| Compound | Space group | System | Method | Remark | Net moment [μB per atom] | expt. |
|---|---|---|---|---|---|---|
| CrMn22B3C3 | R3m, rhombohedral | - | GGA-PBE | - | 0.51 | - |
| full-Heusler FeCo2In | - | [111] axis strained uniaxially by +2% | RPBE | - | 1.29 | - |
| Ag2Mn9O19 | C2/m, monoclinic | - | r²SCAN | - | 0.93 | - |
| CdMnSeTe | Cm | -0.75% uniaxial strain along [100] | HSE | - | 0.00 | - |
| Mg4VN4 | P-43m | spins alternating (111) planes | GGA-PBEsol | - | 0.00 | - |
| cubic Mo4GaSe8 | - | biaxially strained by +0.8% in the (001) plane | DFT-LDA | doubtful: the smearing may have much effect on the result | 0.00 | - |
| Cu4GaAsO8 | I-4m2 | - | r²SCAN | - | 0.29 | - |
| Fe2W | P63/mmc, hexagonal | - | GGA-PBEsol | doubtful | 0.40 | - |
| MgAu2CrF7 | Imma, orthorhombic | - | r²SCAN | - | 0.27 | - |
| Sr2NiWO6 | I4/m | - | DFT-LDA | - | 0.20 | - |
| cubic lanthanum cobaltate | Pm-3m, cubic | - | HSE03 | doubtful | 0.00 | LaCoO3 (phase not stated): saturation moment per atom = 0.14 μB (film, 10 K, epitaxially strained on LSAT(111)) |
| La2FeSiO6 | P-1, triclinic | - | PBE+U | - | 0.00 | - |
| CuCoS2 | P-6m2 | - | PBE+D3(BJ) | - | 0.43 | - |
| cubic monostrontium ruthenate | Pm-3m, cubic | - | TPSS | not the ground state | 0.42 | SrRuO3 (orthorhombic perovskite, Pnma): saturation moment per atom = 0.28 μB |
| Dy6AuCd | Pm-3, cubic | under 6 GPa | GGA-PBE | - | 3.63 | - |
| CeAuSn | P63mc, hexagonal | [0001] axis strained uniaxially by +2% | MS2 | - | 0.33 | - |
| Ba2FeVO6 | Pmm2, orthorhombic | [100] axis strained uniaxially by -0.8% | DFT-LDA | - | 0.38 | - |
| L12 Ni3Pt | Pm-3m, cubic | - | GGA-PBE | - | 0.58 | saturation moment per atom = 0.38 μB (Cu3Au type (L1_2), ordered, annealed, ordered; extrapolated to 0 K) |
| CoPtNi | P3m1, trigonal | - | revTPSS | - | 0.93 | - |
| CuCrS2 | R3m | -1% biaxial strain in the (0001) plane | DFT-LDA | - | 0.74 | - |
| Mo3VTe8 | P-6m2 | +3% biaxial strain in the (0001) plane | DFT-LDA | - | 0.07 | - |
| Fe | I4/mmm | +0.8% uniaxial strain along [100] | GGA-PBEsol | - | 0.00 | Fe (bct, I4/mmm): saturation moment per atom = 2.2 μB (40 K, 0.8 nm film on MgO(001), Au capped, polarised neutron reflection) |
| SrVBi2 | I4/mmm, tetragonal | biaxially strained by -1% in the (001) plane | revPBE | - | 0.74 | - |
| TiTa2NbCo8 | R3m, rhombohedral | - | RPBE | - | 0.11 | - |